Simulation summary

Within DFT (r2SCAN), Nb2Au(100) surface [P4/nmm] (6.7 Å thick film) is found to have a mean density of states in a window of roughly ±0.2 eV centred on E_F of 0.998 states/eV per atom. Within optB86b-vdW, Cu2VS4 [P-42m] is found to have a mean density of states in a window of roughly ±0.2 eV centred on E_F of 0.777 states/eV per atom. Within BLYP, HfPdSb(010) surface [Pnma] (4.4 Å thick film) is found to have a mean density of states in a window of roughly ±0.2 eV centred on E_F of 0.785 states/eV per atom. RhMnSe4 [P2/m] was studied in r²SCAN+rVV10, where its mean density of states in a window of roughly ±0.2 eV centred on E_F equals 0.444 states/eV per atom, its spin polarisation near the Fermi level equals 5.51 % and its largest atomic spin magnetic moment equals 3.344 μB.